DFT (PBE) run on orthorhombic Au2Pd(001) slab (Cmcm, orthorhombic), 10.3 Å film finished: electron work function = 5.18 eV
r²SCAN+rVV10 run on A15 Cr3Ir finished: electronic DOS in a window of about ±0.4 eV centered on the Fermi energy = 1.331 states/eV per atom
DFT (PBEsol) run on NiSi, (010) film, about 8 Å thick, with Co for the outermost Ni finished: electronic DOS in a window of about ±0.2 eV centered on the Fermi energy = 0.514 states/eV per atom, spin polarization near the Fermi level = -18.79 %, largest single-site spin moment (m_max) = 0.308 Bohr magnetons
PBE+D3(BJ) run on InGaSSe (R3m), sheet, 1 layer finished: ΔEf = -0.50 eV atom⁻¹